AlMn2O6 in Pbcn, (120) slab; r²SCAN; surface energy: 1.32 J/m²
Ag3Al4Pd3Zn2 in P-3m1, (01-13) slab; r²SCAN (remark: perhaps lowered by a distortion); surface energy: 1.18 J/m²
BaKO6PdTa in F-43m, (311) slab; r2SCAN+rVV10 (remark: may be polar); surface energy: 1.57 J/m²
B4Hf2N3Sc3 in P6_3mc, (10-18) slab; r²SCAN; surface energy: 2.66 J/m²
NiSb2 in Pnnm, (110) slab, without spin polarization; r²SCAN; surface energy: 0.78 J/m²
Au2CuO4 in I4_1/a, (100) slab; r2SCAN+U+rVV10 (remark: may be polar); surface energy: 1.48 J/m²
OsRhY2 in Fm-3m, (110) slab; r²SCAN; surface energy: 1.71 J/m²
tetragonal AsGe, (100) slab; r²SCAN; surface energy: 0.37 J/m²
Al2GaN3 in P3m1, (10-10) slab; r²SCAN; surface energy: 2.22 J/m²
Ga3Ni2Sb in R3m, (01-18) slab, without spin polarization; r²SCAN; surface energy: 1.00 J/m²
AgHfS2ScSe2 in P4_122, (210) slab; r²SCAN; surface energy: 0.66 J/m²
CsNO3 in Pnma, (010) slab; r2SCAN+rVV10; surface energy: 0.32 J/m²
OsP4Si2 in P2_1, (101) slab; r²SCAN (remark: may be polar); surface energy: 1.27 J/m²
BCuPt2 in P6_3/mmc, (20-23) slab; r²SCAN; surface energy: 1.39 J/m²
BNZr4 in P-4m2, (101) slab; r²SCAN; surface energy: 2.04 J/m²
NTiV in I-4m2, (110) slab; r²SCAN; surface energy: 2.38 J/m²
NiTa in P4/nmm, (001) slab, without spin polarization; r²SCAN; surface energy: 2.49 J/m²
B6CuNi5 in Amm2, (131) slab, without spin polarization; r²SCAN; surface energy: 1.48 J/m²
YSc2Ge6SbTe12 in C2/m, (021) surface; r²SCAN; surface energy: 0.27 J/m²
Br3Cd2Li3MgTe3 in Pmn2_1, (162) slab; r²SCAN; surface energy: 0.23 J/m²
CaLu2Rh2GeSi2 in Cmcm, (010) surface; r²SCAN; surface energy: 1.14 J/m²
Cr16SiB15 in Amm2, (111) surface, another cut, no spin; PBEsol; surface energy: 2.91 J/m²
Po3Y2 in Fddd, (111) slab; r²SCAN; surface energy: 0.42 J/m²
Hf3NSi3TaW in P-31m, (11-22) slab; PBEsol; surface energy: 2.44 J/m²
AlCsSe2 in C2/c, (110) slab; r²SCAN; surface energy: 0.13 J/m²
AgAu2TaTe4 in P3m1, (10-11) slab; r2SCAN+rVV10 (remark: perhaps lowered by a distortion); surface energy: 0.31 J/m²
AgGa7Gd8O24 in P2_1/m, (001) slab; r²SCAN (remark: may be polar); surface energy: 1.32 J/m²
Ba2Ca3B2C3N4 in Fmmm, (110) surface; r²SCAN (remark: may be polar); surface energy: 1.31 J/m²
Cd2Mg2S3Te in Pmn2_1, (010) slab; r2SCAN+rVV10; surface energy: 0.48 J/m²
CuPt8W in I4/mmm, (001) slab; r²SCAN; surface energy: 1.81 J/m²
Al4C13Hf6S7Zr10 in P3m1, (0001) slab; r²SCAN; surface energy: 0.05 J/m²
Zr4CAs in Cmc21, (010) surface; r²SCAN (remark: perhaps lowered by a distortion); surface energy: 1.69 J/m²